| crystal | case | functional | remark | wavenumber of the soft transverse optical phonon polarised along a [cm-1] | frequency of the soft mode polarized along b [cm-1] | soft-mode frequency ω$_s$ in the c direction [cm-1] | Δε$_{soft}$/ε$_{ion}$ along a | soft-mode fraction of the ionic dielectric constant along b | fraction of the c-axis ionic permittivity due to the soft mode |
|---|---|---|---|---|---|---|---|---|---|
| (Zn, Nb) co-doped BaTiO$_3$ perovskite (1 Zn and 2 Nb on Ti sites per 8 f.u.) | lowest-energy configuration found, zero stress, space group Cm, pseudocubic axes with a ≤ b ≤ c | r²SCAN+rVV10 | this method missed its lab check; the cell is polar, so this may be a frozen ferroelectric's response | 94 | 135 | 135 | 0.69 | 0.12 | 0.12 |